DFT results

r²SCAN+U, with Gd³⁺ and U = 5 eV gives Gd3O4I [I-4m2] (U: 5, valence: 3) a position of the highest filled 4f level by r2SCAN+U of -5.2 eV and a position of the lowest empty 4f level by r2SCAN+U of 6.2 eV.